DFT results

Formula	Case	Theory	Remark	Increase in s-electron count within the atomic sphere relative to the same atom without the defect
amorphous InGaZnO4 (cooled at 3 K/ps)	In atom (with a share of the trapped electrons; neighbours O at 2.17, 2.25, 2.26, 2.26 and 2.63 Å; nearest metal Ga at 2.62 Å; 1.76 Å from the defect) at an O vacancy (charge 0; the missing O was bonded to 2 In and 1 Ga; nearest metals Ga at 1.5 Å, In at 1.8 Å, In at 2.4 Å, Zn at 3.2 Å and Zn at 3.2 Å)	r²SCAN	a learned potential made the glass	0.10